Simulation summary

Formula; System; Method; Remark; Result
Si(110), with one H on each top Si atom; etch step (*Si)(*SiH)2SiH + H2O(g) + NH3(g) → (*Si)(*SiH)2Si(OH) + H2(g) + NH3(g) (H2O replacing H, with NH3 as the proton's relay), 1.25 nm² cell; rev-vdW-DF2//r2SCAN+rVV10; r2SCAN+rVV10 missed its lab check on barriers; "activation barrier (from the adsorbed state) 0.95 eV; transition-state energy (relative to the separated reactants) 0.38 eV; reverse barrier (from an intermediate) 1.26 eV"
α-cristobalite SiO2(101) surface with 4.9 single silanols/nm²; "etch step (*O)ZrF3 + HF(g) → *OH + ZrF4(g) (HF breaking the last Zr-O back bond; once the site has reacted with 2 HF; Zr in place of the reacting Si atom; the site also has a dative bond to *OH), 1.63 nm² cell"; RPBE//r2SCAN+rVV10; "r2SCAN+rVV10 missed its lab check on barriers; the saddle may be that of another motion"; "activation barrier (from the adsorbed state) 0.90 eV; transition-state energy (relative to the separated reactants) 0.59 eV; reverse barrier (from the adsorbed products) 1.02 eV; overall barrier (largest rise from any state to a later one, desorption included) 0.90 eV"
NH2/NH-terminated β-Si3N4(0001) (6.0 and 6.0 nm⁻², respectively); "etch step (*N)SiF3 + HF(g) + H2O(g) → *NH + H2O(g) + SiF4(g) (HF breaking the last Si-N back bond, with H2O as the proton's relay; once the site has reacted with 2 HF; the site also has a dative bond), 1.50 nm² cell"; ωB97M-V//r2SCAN+rVV10; "r2SCAN+rVV10 missed its lab check on barriers; the reference surface relaxed to a lower form"; "activation barrier (from the adsorbed state) 1.51 eV; transition-state energy (relative to the separated reactants) 0.17 eV; reverse barrier (from the adsorbed products) 2.08 eV; overall barrier (largest rise from any state to a later one, desorption included) 1.51 eV"
H-covered Ge(111); "reaction Ga(CH3)3(g) + H* → Ga(CH3)2* + CH4(g) (exchange with a surface group; the two bonds swap partners) at a surface Ge atom, 1.25 nm² cell"; RPBE//r2SCAN+rVV10; not checked against measurements; "activation barrier (from the adsorbed state) 1.12 eV; transition-state energy (relative to the separated reactants) 1.31 eV; reverse barrier (from the adsorbed products) 1.91 eV; overall barrier (largest rise from any state to a later one, desorption included) 1.31 eV"